{"compound": "Sc2Ru5RhAl4", "space_group": "P-3m1", "method": "SCAN", "volumetric mass density [g/cm^3]": 7.92, "DOS(E_F) [per eV per atom]": 0.79}
{"compound": "Sr4Ce4O11(O2)", "space_group": "P1", "method": "derived from HSE06, and from the study of self-trapping (r2SCAN, with the carrier's self-interaction removed), with any spin-orbit correction", "calculated bandgap with any SOC correction, minus the depth of the hole polaron level [eV]": 1.87}
{"compound": "SbS", "space_group": "P2_1/c", "method": "r2SCAN+rVV10", "volumetric mass density [g/cm^3]": 4.40, "formation energy with respect to competing phases [meV per atom]": 43, "atomization energy per atom [eV/atom]": 3.16}
{"compound": "TiMo6S8", "space_group": "P1", "method": "DFT (r2SCAN)", "bulk elastic modulus [GPa]": 97}
{"compound": "LuPtPb", "space_group": "F-43m", "method": "DFT (r2SCAN)", "magnetic moment [Bohr magnetons per atom]": 0.00}
{"compound": "Ca3Mg5F16", "space_group": "C2/c", "system": "(31-1) surface", "method": "r2SCAN+rVV10", "γ_surf [J/m2]": 0.95}
{"compound": "wurtzite BeTe", "space_group": "P63mc", "system": "(10-10) surface", "method": "r2SCAN+rVV10", "γ_surf [J/m2]": 0.54}
{"compound": "SrIr2", "space_group": "P6_3/mmc", "method": "DFT (r2SCAN)", "shear modulus [GPa]": 65, "modulus of elasticity [GPa]": 171}
{"compound": "Sr2PtO3", "space_group": "Ama2", "system": "(101) surface", "method": "r2SCAN+rVV10", "remark": "may be polar", "γ_surf [J/m2]": 0.96}
{"compound": "defect chalcopyrite CdAl2S4", "space_group": "I-4", "system": "Be on Al's site", "method": "the study of a defect (r2SCAN+rVV10, against HSE06's band edges)", "defect formation energy at mid-gap under the most favorable growth conditions [eV]": 0.61}
{"compound": "KCa2PdSbO6", "space_group": "C2/c", "method": "a learned potential, on slabs that it relaxed and DFT didn't", "average surface energy of the equilibrium crystal shape from slabs relaxed with a machine-learned potential rather than DFT [J/m2]": 0.99, "relative area of the predominant {hkl} family on the equilibrium crystal shape (ECS), from MLIP-optimized slabs without DFT reoptimization [%]": 42, "flatness of the Wulff construction from slabs optimized with a machine-learned interatomic potential and not with DFT": 1.12, "equilibrium morphology elongation (slabs optimised with an ML potential, not with DFT)": 1.38, "equilibrium morphology sphericity (slabs optimised by ML potential, not by DFT)": 0.91}
{"compound": "Sc2HfNbC2N2", "space_group": "Cmmm", "method": "DFT (r2SCAN)", "magnetic moment [Bohr magnetons per atom]": 0.00}
{"compound": "AlTe", "space_group": "P6_3/mmc", "method": "r2SCAN+rVV10", "atomic volume [Å³ per atom]": 31.4}
{"compound": "Rb2GdLuO4", "space_group": "P2/m", "method": "hybrid DFT (HSE06)", "magnetic moment [Bohr magnetons per atom]": 0.00}
{"compound": "CsTi4O8", "space_group": "C2/m", "method": "DFT (r2SCAN)", "remark": "the magnetic order is undecided", "magnetic moment [Bohr magnetons per atom]": 0.08}
{"compound": "InNb3O8", "space_group": "P-1", "method": "r2SCAN+rVV10", "calculated band gap E_g [eV]": 1.22}